Computed values

Compound	System	Functional	Remark	Result
single Ti atom on unsupported pristine trigonal-prismatic (1H) monolayer MoS₂ at 4% equibiaxial tensile strain	-	HSE06+rVV10 on r2SCAN+rVV10 geometries	the same calculation in r2SCAN+rVV10 missed its lab check	E_bind at the most favourable binding site, free-atom reference, positive when bound 3.64 eV
SiO₂(101) (α-cristobalite, single SiOH: 4.9 nm⁻²)	O atom (in CH3O3Zn; bonded to O and Zn; accepting an H bond from O) of the adsorbed product of the step O-ZnMe* + O3 → O-Zn(OOOMe)* (earlier: ZnMe2 binds at O-H and loses Me as CH4), at a coverage of 0.61/nm²	r2SCAN ΔSCF on r2SCAN+rVV10 geometries	its lab check passed, but had no case like this; the product may have lower forms; less sure, as electrons probably drifted into a level that the hole pulls down	binding energy Eb of the oxygen 1s level with respect to the vacuum level of the surface without adsorbates (calibrated to one measured line) 537.98 eV; O 1s CLS relative to the substrate component 0.01 eV; relaxation contribution to the O 1s chemical shift with respect to the substrate peak -0.53 eV